Simulation summary

r2SCAN meta-GGA gives Ba4BeO5 [P21] a computed minimum direct band gap of 3.61 eV. HSE06 hybrid DFT predicts that InAl3P4 [P63mc] has a computed minimum direct band gap of 2.32 eV. HSE06 hybrid DFT predicts that ordered GeTe0.25Se0.75 [R3m, No. 160] has a computed minimum direct band gap of 0.37 eV and a computed band gap in the presence of spin-orbit coupling of 0.23 eV. HSE06 hybrid DFT gives BaHgSe [P63/mmc] a computed minimum direct band gap of 0.70 eV and a computed band gap in the presence of spin-orbit coupling of 0.54 eV. HSE06 hybrid DFT gives ordered In0.5Al0.5N [Pna2_1, No. 33] a computed minimum direct band gap of 2.78 eV and a computed band gap in the presence of spin-orbit coupling of 2.78 eV. Experimentally, In0.5Al0.5N (alloy, wurtzite, P63mc) has an optical gap of 2.56 eV (film, sputtered on sapphire, degenerate n-type 10^20-10^21 cm-3, Burstein-Moss shifted). HSE06 hybrid DFT gives Zn2ZrTiN4 [Pc, No. 7] a computed minimum direct band gap of 4.13 eV, a computed band gap in the presence of spin-orbit coupling of 3.63 eV, a mass density of 5.30 g/cm³ and an E_hull (compound itself excluded from the hull) of 29 meV atom⁻¹. HSE06 hybrid DFT predicts that B15C24N13 [P-6, No. 174] has a computed minimum direct band gap of 0.99 eV. HSE06 hybrid DFT predicts that cubic double perovskite strontium aluminum tantalate has a computed minimum direct band gap of 5.28 eV, a computed band gap in the presence of spin-orbit coupling of 5.18 eV, a mass density of 6.76 g/cm³ and an E_hull (compound itself excluded from the hull) of -38 meV atom⁻¹. HSE06 hybrid DFT predicts that KTa(BO3)2 [Pa-3] has a computed minimum direct band gap of 5.36 eV. HSE06 hybrid DFT predicts that RbInO2 [C2/c] has a computed minimum direct band gap of 3.37 eV. HSE06+D3 predicts that CsAlTe2 [I4/mcm, No. 140] has a computed minimum direct band gap of 3.02 eV and a mass density of 5.01 g/cm³. HSE06 hybrid DFT gives TiV2MoO10 [P4/n, No. 85] a computed minimum direct band gap of 2.61 eV.